First-principles data

r2SCAN+rVV10 predicts that lithium yttrium iodide (Li3YI6) (C2) has a magnetic moment per atom of 0.0 μB per atom.

r2SCAN gives Cu10PaSr (R3m) (remark: the magnetic order is undecided) a magnetic moment per atom of 0.0 μB per atom.

r2SCAN+rVV10 gives K3PaSe4 (Cmcm) a magnetic moment per atom of 0.0 μB per atom.

In the lab, Au2MnZn (B2, Pm-3m) shows a saturation moment per atom of 1.15 μB. r2SCAN predicts that Au2MnZn (Fm-3m) has a magnetic moment per atom of 1.1 μB per atom.

r2SCAN+rVV10 gives PtRh2O4 (P2/m) a magnetic moment per atom of 0.0 μB per atom.

PBE predicts that AlCa2O5Sc (Ima2) has a magnetic moment per atom of 0.0 μB per atom.

r2SCAN predicts that GaOsY (Pnma) has a magnetic moment per atom of 0.0 μB per atom.

r2SCAN+rVV10 gives ordered Cs0.8K0.2Br (R-3m) a magnetic moment per atom of 0.0 μB per atom.

r2SCAN gives CaCuF7Na2 (Imma) a magnetic moment per atom of 0.0 μB per atom.

r2SCAN predicts that IrMgMnO6 (P312) has a magnetic moment per atom of 0.0 μB per atom.

r2SCAN+U gives NaCrTcO4 (Cm) a magnetic moment per atom of 0.0 μB per atom.

r2SCAN predicts that F5KNi (P21) has a magnetic moment per atom of 0.0 μB per atom.

r2SCAN+U predicts that AgCl4Ni (P1) has a magnetic moment per atom of 0.0 μB per atom.

HSE06 predicts that NaLiSO4 (Cc) has a magnetic moment per atom of 0.0 μB per atom.

r2SCAN+U predicts that Cr3F7 (P21/m) has a magnetic moment per atom of 0.0 μB per atom.

PBE predicts that CoFePt2 (P4/mmm) has a magnetic moment per atom of 1.4 μB per atom.

r2SCAN gives HfSiV (P4/nmm) a magnetic moment per atom of 0.0 μB per atom.

r2SCAN gives LaRh3 (R-3m) a magnetic moment per atom of 0.0 μB per atom.

r2SCAN+rVV10 predicts that LiP3Zn4 (I-4m2) has a magnetic moment per atom of 0.0 μB per atom.

r2SCAN predicts that Pd2Sn2Sr (I4/mmm) has a magnetic moment per atom of 0.0 μB per atom.

r2SCAN+rVV10 gives CKNO (R-3c) a magnetic moment per atom of 0.0 μB per atom.

PBE predicts that ScAlO (P4/nmm) has a magnetic moment per atom of 0.0 μB per atom.

r2SCAN+rVV10 predicts that TaRhSn (F-43m) has a magnetic moment per atom of 0.0 μB per atom.

r2SCAN gives C2CoU (P4/nmm) a magnetic moment per atom of 0.0 μB per atom.

r2SCAN+rVV10 gives AlBa3IS4 (Ima2) a magnetic moment per atom of 0.0 μB per atom.

r2SCAN gives C4Cu2FeN4 (C2/m) a magnetic moment per atom of 0.0 μB per atom.

PBE gives Hf3Mn2O13Ta2 (Cm) a magnetic moment per atom of 0.0 μB per atom.

r2SCAN gives K2ZnGeTe4 (C2) a magnetic moment per atom of 0.0 μB per atom.

HSE06 gives AgAuF4 (I4/mcm) a magnetic moment per atom of 0.0 μB per atom.

r2SCAN gives B2F7Rb (C2) a magnetic moment per atom of 0.0 μB per atom.

r2SCAN+rVV10 predicts that HgReCl6 (P312) has a magnetic moment per atom of 0.0 μB per atom.

r2SCAN+rVV10 predicts that NbSeS (P63mc) (remark: the magnetic order is undecided) has a magnetic moment per atom of 0.3 μB per atom.